{"formula": "rhombohedral SrMg2P2O8", "sg": "#148", "xc": "HSE06+BSE", "binding energy of the first direct exciton [eV]": 0.954, "index of refraction at 589 nm (excitons included)": 1.680}
{"formula": "tetragonal FeCuGa2", "sg": "#123", "xc": "r²SCAN", "remark": "doubtful: it relaxed to a cell whose proportions differ from the given one's by over 8%", "atomic volume [Å³ per atom]": 13.1}
{"formula": "hexagonal FeCoIn", "sg": "#194", "xc": "GGA-PBEsol", "heat of formation [eV atom⁻¹]": 0.22}
{"formula": "tetragonal Ti3Co5Al2", "sg": "#123", "case": "(001)-plane biaxial strain: +2.4%", "xc": "WC", "density of states N(E) averaged over approximately EF ± 0.2 eV [states/eV per atom]": 0.848, "spin polarization P close to the Fermi level [%]": 0.56, "largest single-site spin moment (m_max) [Bohr magnetons]": 0.080}
{"formula": "monoclinic Na4Y2ScInSe8", "sg": "#12", "xc": "DFT-LDA", "remark": "doubtful: it includes the strain energy of another functional's geometry", "heat of formation [eV atom⁻¹]": -1.44}
{"formula": "rhombohedral KCuF6", "sg": "#148", "xc": "r²SCAN", "remark": "doubtful: two programs disagree under PBEsol", "atomic volume [Å³ per atom]": 13.4}
{"formula": "wurtzite ZnSe", "case": "under uniaxial strain of -1.5% in the [1-100] direction", "experiment": "unstrained ZnSe (wurtzite, P63mc): band gap = 2.8 eV (0 K, direct)", "xc": "HSE", "theoretical bandgap energy [eV]": 2.34}
{"formula": "monoclinic ZnWSe4", "sg": "#9", "xc": "GGA-PBEsol", "heat of formation [eV atom⁻¹]": -0.23}